Zn8Ti6GeOsN16 (P1), no spin by r²SCANh -> volume 11.9 Å³/atom
Zr2TiRh3 (P4/mmm), (110) surface by learned potential, on a structure that it relaxed and DFT didn't -> adsorption energy of CO by a learned potential, on a structure that it relaxed and DFT didn't -1.59 eV
Co₂Fe₂Ge (#166) by DFT (r2SCAN) -> density 8.73 g/cm³, energy above competing phases 11 meV/atom, cohesive energy 4.70 eV/atom, states at Fermi level 0.28 per eV per atom
Dy5Tl3 (P63/mcm), (11-22) surface by DFT (r2SCAN) -> work function 3.35 eV